First-principles data

| formula | symmetry | system | functional | conduction-band deformation potential [eV] |
|---|---|---|---|---|
| lead-tin yellow type I (Pb2SnO4) | P42/mbc | - | strained cells' levels (r2SCAN, without spin-orbit coupling) | 3.3 |
| kesterite ZnAg2GeS4 | - | temperature: 900, bands: hse06, carriers: electrons, doping: 19 | strained cells' levels (r2SCAN, without spin-orbit coupling) | 5.5 |
| Ag2MgSiSe4 | I-4 | - | strained cells' levels (r2SCAN, without spin-orbit coupling) | 4.6 |
| MgZnTeSe | Pca21 | temperature: 900, bands: hse06, carriers: electrons, doping: 19 | strained cells' levels (r2SCAN, without spin-orbit coupling) | 5.1 |
| tetragonal ordered CdTe0.8S0.2 | I-4 | temperature: 600, bands: hse06, carriers: electrons, doping: 19 | strained cells' levels (r2SCAN, without spin-orbit coupling) | 4.7 |
| tetragonal ordered Mg0.2Zn0.8Te | I-4 | temperature: 900, bands: hse06, carriers: electrons, doping: 19 | strained cells' levels (r2SCAN, without spin-orbit coupling) | 6.6 |
| Sr5Cu2O8 | I4/mmm | - | strained cells' levels (r2SCAN, without spin-orbit coupling) | 1.5 |
| monoclinic ULu2O6 | P2/c | temperature: 900, bands: hse06, carriers: electrons, doping: 19 | strained cells' levels (r2SCAN, without spin-orbit coupling) | 1.0 |